Calculated properties

PBEsol gives the band of the bend of OH bonded to Si (mixed with the Si-O stretch of OH bonded to Si; one mode per cell) at the reacting site before the step O-SiH3* + H2O → O-SiH2(OH)* + H2 (earlier: SiH3(NiPr2) binds at O-H and loses NiPr2 as HNiPr2) on α-cristobalite SiO2(101) slab bearing 4.9 single silanols (≡Si-OH) per square nanometer of surface (1.6 nm² cell) (remark: such values missed their lab check in r2SCAN+rVV10) a harmonic wavenumber of 869 1/cm. r²SCAN gives interstitial nitrogen in monoclinic indium gallium zinc oxide in P2/m (Ga and Zn ordered in rows, charge +2, C1 symmetry, local vibrational mode: the highest of 3 found about its light atoms) (remark: its lab check passed, but had no case like this; further local modes may be missing) a harmonic wavenumber of 1172 1/cm, a localised-mode wavenumber in the harmonic approximation for ¹⁵N rather than ¹⁴N on the defect's N site of 1146 1/cm and a ¹⁸O-labelled mode wavenumber in the harmonic approximation (label replacing one ¹⁶O at 1.34 Å from the N of the defect) of 1156 1/cm.